| Compound | System | Functional | Remark | Result |
|---|---|---|---|---|
| amorphous SiO2 with an orthorhombic Hf0.5Zr0.5O2(100) overlayer | O vacancy with added Cl (charge 0; spin moment 1 μB; 0.6 Å into the orthorhombic Hf0.5Zr0.5O2 from the interface; nearest its centre are Cl at 0.0 Å, Zr at 2.4 Å and Hf at 2.5 Å) in a stack | PBEsol on HSE06 geometries | atoms' shifts narrowly missed their lab check; one small model of the interface; the alloy is an ordered stand-in | defect-induced initial-state O 1s core-level shift for one atom 3.1 Å from the defect center 0.06 eV; defect-induced initial-state Zr 3d core-level shift for one atom 3.1 Å from the defect center 0.03 eV |
| bilayer model 2 of a-SiO2 on top of a-InGaZnO4 | O vacancy with added N (charge 0; spin moment 1 μB; 1.8 Å into the amorphous SiO2 from the interface; nearest its centre are N at 0.0 Å, Si at 1.7 Å and In at 2.1 Å) in a stack | PBEsol on HSE06 geometries | atoms' shifts narrowly missed their lab check; one small model of the interface | initial-state ΔBE(O 1s) due to the defect (single atom, 3rd highest ΔBE of 3 site types 3.0 Å from defect center) -0.11 eV; defect-induced O 1s XPS binding energy shift in the initial-state approximation for an atom located 3.0 Å from the center of the defect, ranked 2nd of the 3 types there in descending order of value -0.04 eV; defect-induced ΔEB(O 1s) (initial state, one atom 3.0 Å from the defect center, highest of 3 distinct values there) 0.07 eV; defect-induced initial-state Si 2p core-level shift for one atom 3.1 Å from the defect center -0.01 eV; defect-induced initial-state O 1s core-level shift for one atom 3.2 Å from the defect center -0.13 eV; defect-induced initial-state O 1s core-level shift for one atom 3.3 Å from the defect center -0.03 eV |
| amorphous ZrO2 film on amorphous SiO2 | O vacancy (charge +2; 0.3 Å into the amorphous ZrO2 from the interface; nearest its centre are O at 1.5 Å, Zr at 2.0 Å and Si at 2.1 Å) in a stack | PBEsol on HSE06 geometries | atoms' shifts narrowly missed their lab check; one small model of the interface; includes a wider rearrangement of the stack; atoms move off their sites | defect-induced initial-state O 1s core-level shift for one atom 1.5 Å from the defect center 2.86 eV; defect-induced initial-state Zr 3d core-level shift for one atom 2.0 Å from the defect center 1.04 eV; defect-induced initial-state Si 2p core-level shift for one atom 2.1 Å from the defect center 1.59 eV; defect-induced initial-state O 1s core-level shift for one atom 2.5 Å from the defect center 0.85 eV; defect-induced initial-state O 1s core-level shift for one atom 2.6 Å from the defect center 0.92 eV; defect-induced initial-state O 1s core-level shift for one atom 2.7 Å from the defect center 0.99 eV |
| SiO2 on (110)-oriented Si | Si dangling bond (backed by two O and one Si) with added NH2 (charge 0; 1.7 Å into the amorphous SiO2 from the interface; nearest its centre are N at 0.3 Å, H at 1.1 Å and H at 1.1 Å) in a stack | PBEsol on HSE06 geometries | atoms' shifts narrowly missed their lab check; one small model of the interface | defect-induced initial-state O 1s core-level shift for one atom 3.6 Å from the defect center 0.11 eV; defect-induced initial-state Si 2p core-level shift for one atom 3.7 Å from the defect center 0.07 eV; defect-induced initial-state Si 2p core-level shift for one atom 3.8 Å from the defect center 0.10 eV; defect-induced initial-state O 1s core-level shift for one atom 3.9 Å from the defect center 0.07 eV; average initial-state Si 2p BE shift due to the defect for 2 atoms 4.0 Å from its center 0.01 eV; defect-induced initial-state O 1s core-level shift for one atom 4.2 Å from the defect center 0.03 eV |
| metal-insulator-metal stack of monoclinic (010) HfO2 with (001) TiN electrodes | interstitial C (2.1 Å into the monoclinic HfO2(010) from the electrode's outer plane; nearest its centre are C at 0.0 Å, Ti at 1.9 Å and Hf at 2.1 Å) in a stack | PBEsol on r2SCAN geometries | atoms' shifts narrowly missed their lab check; one small model of the interface; the stack has a lower, rebuilt form; includes a wider rearrangement of the stack; atoms move off their sites | defect-induced initial-state O 1s binding-energy shift for one atom 2.8 Å from the defect center (higher-valued of 2 site types at that distance) 0.16 eV; defect-induced initial-state N 1s core-level shift for one atom 2.8 Å from the defect center -0.21 eV; defect-induced initial-state N 1s core-level shift for one atom 2.9 Å from the defect center 0.12 eV; defect-induced initial-state N 1s core-level shift for one atom 3.0 Å from the defect center -0.18 eV; average initial-state O 1s BE shift due to the defect for 2 atoms 3.1 Å from its center -0.41 eV; defect-induced initial-state N 1s core-level shift for one atom 3.1 Å from the defect center -0.49 eV |
| amorphous Al2O3 film on amorphous In3GaZn2O8 | O vacancy (charge +2; 6.8 Å into the amorphous In3GaZn2O8 from the interface; nearest its centre are O at 1.7 Å, Zn at 2.2 Å and Zn at 2.4 Å) in a stack | PBEsol on HSE06 geometries | atoms' shifts narrowly missed their lab check; one small model of the interface; includes a wider rearrangement of the stack; an unsure alignment | defect-induced initial-state O 1s core-level shift for one atom 1.7 Å from the defect center -0.23 eV; defect-induced initial-state Zn 2p core-level shift for one atom 2.2 Å from the defect center 1.15 eV; defect-induced initial-state Zn 2p core-level shift for one atom 2.4 Å from the defect center 0.46 eV; defect-induced initial-state O 1s core-level shift for one atom 2.5 Å from the defect center 0.71 eV; defect-induced initial-state Zn 2p core-level shift for one atom 2.7 Å from the defect center 0.24 eV; defect-induced initial-state O 1s core-level shift for one atom 3.0 Å from the defect center -0.20 eV |
| amorphous HfO2 film on amorphous SiO2 | interstitial H (charge -1; 5.2 Å into the amorphous HfO2 from the interface; nearest its centre are H at 0.0 Å, Hf at 2.0 Å and Hf at 2.1 Å) in a stack | PBEsol on HSE06 geometries | atoms' shifts narrowly missed their lab check; one small model of the interface; includes a wider rearrangement of the stack | defect-induced initial-state O 1s core-level shift for one atom 3.3 Å from the defect center -0.03 eV; defect-induced initial-state O 1s core-level shift for one atom 3.6 Å from the defect center -0.28 eV; defect-induced initial-state O 1s core-level shift for one atom 3.7 Å from the defect center -0.20 eV; defect-induced initial-state Hf 4f core-level shift for one atom 3.8 Å from the defect center 0.00 eV |
| model structure 2 for the GeO2-on-Ge(001) system | O dangling bond (backed by one Ge) (charge -1; 4.4 Å into the amorphous GeO2 from the interface; nearest its centre are O at 0.0 Å, Ge at 1.7 Å and Ge at 1.9 Å) in a stack | PBEsol on HSE06 geometries | atoms' shifts narrowly missed their lab check; one small model of the interface | defect-induced initial-state O 1s core-level shift for one atom 0.0 Å from the defect center -0.58 eV; defect-induced initial-state Ge 2p core-level shift for one atom 1.7 Å from the defect center -0.37 eV; defect-induced initial-state Ge 2p core-level shift for one atom 1.9 Å from the defect center -1.07 eV; defect-induced O 1s core-level binding energy shift (initial-state approximation, single atom at 2.5 Å from the defect centre, lower-valued of 2 groups there) -1.50 eV; defect-induced initial-state O 1s binding-energy shift for one atom 2.5 Å from the defect center (higher-valued of 2 site types at that distance) -1.16 eV; defect-induced initial-state Ge 2p core-level shift for one atom 2.8 Å from the defect center -0.77 eV |